Calculated properties

compound  symmetry  system  theory  remark  result
tetragonal Ti2CN  I41/amd, tetragonal  Ga at the C position (Ga_C), alloy with an ordered atomic arrangement  optB86b-vdW on r²SCAN geometries  not checked against measurements  defect formation energy of dissolved Ga, carbon chemical potential from diamond, Ga from its bulk 4.83 eV
single Os adatom at a B-type step on Os(0001)  -  -  RPBE  the same calculation in r2SCAN+rVV10 missed its lab check on barriers  terrace hopping barrier, upper terrace 0.811 eV; ledge diffusion barrier, hopping at the foot of the step 0.936 eV; descent saddle-point energy for the hop mechanism, relative to the upper-edge adsorption site 0.576 eV; step-edge (Ehrlich–Schwoebel) barrier for interlayer hopping, descent saddle minus terrace saddle -0.096 eV; exchange barrier for interlayer transport down the step, measured from the upper-edge site 0.932 eV; Schwoebel barrier for exchange at the step edge (descent saddle less terrace saddle) 0.260 eV
bare Co(0001)  -  band of the Mo-O stretch of O bonded to Co and Mo (one mode per cell) at the reacting site after the step MoO2Cl2 → MoO2Cl* + Cl*, 0.8 nm² cell  r²SCAN+rVV10  such values missed their lab check in r2SCAN+rVV10; the product may have lower forms  harmonic frequency 827 cm⁻¹
3C-SiC  F-43m  Be on Si's site, 3C polytype, charge 0, spin 1, about C2v symmetry, nucleus: C with 4 Si at 1.89 to 1.90 Å, 3.0 Å from the atom with the most spin, mean of 2 alike  r²SCAN on HSE06 geometries  in a test radical the isotropic part was over 25% off the all-electron value  carbon-13 contact hyperfine coupling 6.93 MHz; axial component b of the carbon-13 hyperfine tensor (A∥ = a + 2b) 2.83 MHz
alpha-Al2O3  R-3c, rhombohedral  Ag at an interstitial site (Ag_i), lowest-energy structure taken separately for each charge  DFT (r2SCAN)  the same atoms are lower as another defect; not checked against measurements  double donor level (2+/1+) above Ev 1.28 eV; pressure coefficient of the (+2/+1) charge transition level with respect to the valence band edge -4 meV/GPa; pressure coefficient of the energy separation from the (+2/+1) level up to the CBM 54 meV/GPa
gaseous CrOCl2  -  name: dichlorooxochromium  G0W0@ωB97X-D3(BJ)//ωB97X-D3(BJ)  not checked against measurements  BE of occupied level 13 (levels counted from the highest, degeneracies grouped) 15.3 eV; BE of occupied level 14 (levels counted from the highest, degeneracies grouped) 15.5 eV; BE of occupied level 15 (levels counted from the highest, degeneracies grouped) 25.1 eV; BE of occupied level 16 (levels counted from the highest, degeneracies grouped) 29.8 eV; BE of occupied level 17 (levels counted from the highest, degeneracies grouped) 30.5 eV
cubic Y2O3  -  N at the O position (N_O), spin magnetic moments of 1 and 0 μB in charge states +2 and +1, respectively  DD-r²SCAN + one-dimensional multiphonon theory with HSE06 coupling  one charge is never the lowest (negative U); the spin is unsure; the host also self-traps holes; such values missed their lab check badly, and real capture can be far faster  direct multiphonon hole capture cross-section at 300 K, charge state +1 1.4e-23 cm²
adsorbed cyclo[CH2CHCHCH2CHCHCHCH] on θ-phase CuAl2(101) with Al/Cu termination  -  -  RPBE//rev-vdW-DF2  the same calculation in rev-vdW-DF2 missed its lab check; the surface itself rearranges  adsorption energy ΔE_ads (exothermic negative) 0.31 eV; formation energy with CH4(g) and H2(g) as reference states 10.80 eV